With DFT-r2SCAN, we obtain for a neutral In vacancy (VIn) in InAl5PAs5 [P3m1] (48-atom supercell) a cell spin magnetic moment of 1.043 μB and a largest on-site spin moment of 0.432 μB.
Calculations on Hf substituting for Nb in Ca2LaNbO6 [Pc] (1 in 4) with r²SCAN+D3(BJ) yield a cell spin magnetic moment of 1 μB and a largest on-site spin moment of 0.163 μB.
With DFT (LDA), we obtain for a neutral Ti vacancy (VTi) in TiP2S6 [R3] (36-atom supercell) (remark: doubtful) a cell spin magnetic moment of 0.253 μB and a largest on-site spin moment of 0.154 μB.
Calculations on a Mn atom occupying a Sc lattice site (MnSc) in ScIn2AlO6 [C2/m] (1/4 substitution) with DFT-r2SCAN yield a cell spin magnetic moment of 4 μB and a largest on-site spin moment of 3.470 μB.
With DFT-PBEsol, we obtain for a Cr atom occupying a Co lattice site (CrCo) (site 2 of 2) in Co2B2O5 [P-1] (1/8 substitution) a cell spin magnetic moment of 23 μB.
With HSE12s, we obtain for a Pd atom occupying a Cu lattice site (PdCu) in stannite-type Cu2CdSnS4 (1/8 substitution) (remark: doubtful) a cell spin magnetic moment of 1 μB and a largest on-site spin moment of 0.509 μB.
With r²SCAN+D3(BJ), we obtain for K substituting for Sr in scheelite-type SrMoO4 [I41/a] (1 in 8) a cell spin magnetic moment of 0.999 μB and a largest on-site spin moment of 0.056 μB.
Calculations on an As atom occupying a Si lattice site (AsSi) in Co3Al3Si [R-3m] (1/4 substitution) with DFT-r2SCAN (remark: doubtful) yield a cell spin magnetic moment of 5.803 μB.
With DFT-r2SCAN, we obtain for a neutral Cd vacancy (site 3 of 5) in Cd5Hg2ZnS8 [Cm] (48-atom cell) (remark: doubtful: the moment doesn't fit the electron count, so bands are partly filled on this k-mesh) a cell spin magnetic moment of 1.003 μB and a largest on-site spin moment of 0.210 μB.
Calculations on a neutral Te vacancy (site 2 of 2) in BaSrTe2 [R3m] (28-atom cell) with SOGGA (remark: doubtful: the moment doesn't fit the electron count, so bands are partly filled on this k-mesh) yield a cell spin magnetic moment of 0.750 μB and a largest on-site spin moment of 0.011 μB.
Calculations on an In atom occupying a Ca lattice site (InCa) (site 1 of 2) in NaCa2AgBr6 [R3] (1/6 substitution) with PBEsol+SOC yield a cell spin magnetic moment of 0.999 μB, a largest on-site spin moment of 0.334 μB and a maximum absolute site-resolved orbital moment m_orb of 0.005 μB.
Calculations on Zn substituting for Li in LiScTi2O6 [Pmc21] (1 in 4) with DFT-PBEsol yield a cell spin magnetic moment of 1 μB and a largest on-site spin moment of 0.128 μB.